Crystal	Symmetry	Case	Method	Energy relative to the rutile structure [meV/atom]
rutile tin(IV) oxide	P4₂/mnm	relaxed from the Pnnm structure	MACE-MPA-0 (machine-learned potential)	0.000
beta-cristobalite silicon(IV) oxide	I-42d	-	LDA	6.52